Task: estimate the transition-state theory on rev-vdW-DF2//r²SCAN+rVV10 result for the reaction H2O(g) → OH* + H* (dissociative adsorption) at the two atoms of one dimer (bare Ge and bare Ge) on otherwise hydrogen-covered germanium (001)-(2×1) surface (surface supercell of 2.56 nm²) (remark: r2SCAN+rVV10 missed its lab check on barriers).
Answer: log10 of the rate of crossing the barrier in s⁻¹ (from the gas at 1 Torr, per free site, 300 °C) 0.3, log10 of the rate of crossing the barrier in s⁻¹ (from the gas at 1 Torr, per free site, 400 °C) 0.6, log10 of the rate of crossing the barrier in s⁻¹ (from the gas at 1 Torr, per free site, 500 °C) 0.8, log10 of the rate constant of crossing the barrier in s⁻¹ (from the adsorbed state, 300 °C) 6.6, log10 of the rate constant of crossing the barrier in s⁻¹ (from the adsorbed state, 400 °C) 7.4 and log10 of the rate constant of crossing the barrier in s⁻¹ (from the adsorbed state, 500 °C) 7.9